Computed values

According to DFT (r2SCAN), TiNb [Pmma] has a nearest-neighbour Nb–Nb distance of 2.76 Å and a shortest Ti–Nb bond length of 2.76 Å.